| Compound | Symmetry | Functional | Result |
|---|---|---|---|
| MoVS4 | P-6m2 | LAK | DOS within ~0.2 eV of EF 0.118 states/eV per atom; degree of spin polarisation around EF -53.71 %; maximum site-projected spin moment 0.987 μ_B |
| Ni2CuSn | P-6m2 | GGA-PBEsol | density ρ 8.386 g cm⁻³; average distance from each atom to its closest neighbor 2.403 angstrom; lattice parameter a 3.739 angstrom; cell parameter along the c axis 4.900 angstrom; average distance from the Ni site to its 8 nearest neighbors 2.475 angstrom |